Computed values

SCl2 in P212121
functional: r2SCAN+rVV10
electron effective mass for density of states calculations: 3.2 m_e
effective density of states for electrons at T = 300 K: 1.4e+20 per cm³
energy separation between the two lowest conduction bands: 0.00 eV
effective mass of holes: 17 m_e
density of states effective mass of holes: 17 m_e
NV (300 K): 1.8e+21 per cm³

Ti(PO4)F in C2/c
functional: r²SCAN
electron effective mass for density of states calculations: 4.5 m_e
effective density of states for electrons at T = 300 K: 2.4e+20 per cm³
energy separation between the two lowest conduction bands: 0.14 eV
effective mass of holes: 5.0 m_e
density of states effective mass of holes: 6.8 m_e
NV (300 K): 4.4e+20 per cm³

BaMoF5 in C2/c
functional: r2SCAN+U
electron effective mass for density of states calculations: 4.3 m_e
effective density of states for electrons at T = 300 K: 2.2e+20 per cm³
energy offset of the next same-spin conduction band: 0.48 eV
density of states effective mass of holes: 25 m_e
NV (300 K): 3.1e+21 per cm³
VB1–VB2 splitting in the spin channel of the VBM: 0.19 eV

LiAg2PO4 in I-4
functional: r²SCAN
electron effective mass for density of states calculations: 0.48 m_e
effective density of states for electrons at T = 300 K: 8.4e+18 per cm³
energy separation between the two lowest conduction bands: 4.53 eV
effective mass of holes: 3.0 m_e
density of states effective mass of holes: 8.7 m_e
NV (300 K): 6.5e+20 per cm³

C4H10N10O8P2Zn3 in C2/c
functional: r2SCAN+rVV10
electron effective mass for density of states calculations: 0.81 m_e
effective density of states for electrons at T = 300 K: 1.8e+19 per cm³
energy separation between the two lowest conduction bands: 0.22 eV
effective mass of holes: 5.9 m_e
density of states effective mass of holes: 4.8 m_e
NV (300 K): 2.6e+20 per cm³

CaAlAtO6 in P-31c
functional: r²SCAN
electron effective mass for density of states calculations: 0.76 m_e
effective density of states for electrons at T = 300 K: 1.7e+19 per cm³
energy separation between the two lowest conduction bands: 0.13 eV
effective mass of holes: 8.4 m_e
density of states effective mass of holes: 19 m_e
NV (300 K): 2.1e+21 per cm³

Rb3HBrCl in P2_1/m
functional: r2SCAN+rVV10
electron effective mass for density of states calculations: 1.7 m_e
effective density of states for electrons at T = 300 K: 5.7e+19 per cm³
energy separation between the two lowest conduction bands: 0.57 eV
effective mass of holes: 8.8 m_e
density of states effective mass of holes: 14 m_e
NV (300 K): 1.3e+21 per cm³

NaPb2IO6 in Fm-3m
functional: r²SCAN
electron effective mass for density of states calculations: 0.86 m_e
effective density of states for electrons at T = 300 K: 2e+19 per cm³
energy separation between the two lowest conduction bands: 1.34 eV
effective mass of holes: 2.2 m_e
density of states effective mass of holes: 9.0 m_e
NV (300 K): 6.8e+20 per cm³